[r²SCAN+rVV10] Si(111), with one H on each top Si atom, etch step (*Si)2SiF2 + F(g) → (*Si)SiF3 + *Si• (F• breaking the Si-Si back bond; once the site has reacted with 1 HF), 1.15 nm² cell (remark: this method missed its lab check on barriers; no saddle was found; semilocal DFT tends to lower or remove radicals' barriers; the path was followed in a higher electronic state): ETS − EIS = 0.00 eV
[HSE06-D3(BJ)//r²SCAN+rVV10 with a CCSD(T) cluster correction] amorphous SiO2 with a surface OH density of 4.1 nm⁻², etch step (*O)2SiCl2 + HCl(g) + H2O(g) → (*O)SiCl3 + *OH + H2O(g) (HCl breaking the Si-O back bond, with H2O as the proton's relay; once the site has reacted with 1 HCl), at the Si that starts bonded to O at 1.60, O at 1.61, Cl at 2.02 and Cl at 2.04 Å, whose 1.61 Å bond breaks, 1.45 nm² cell (remark: r2SCAN+rVV10 missed its lab check on barriers; one patch of a glass that a learned potential made; one site of one small amorphous model; the surface is metastable, as it has a lower form): reaction barrier measured from the adsorbed initial state = 1.08 eV, saddle-point energy relative to the separated-reactant asymptote = 0.09 eV, backward activation energy Ea,b (adsorbed products as reference) = 0.59 eV, overall Ea (max. rise from any state to a later one, incl. desorption) = 1.08 eV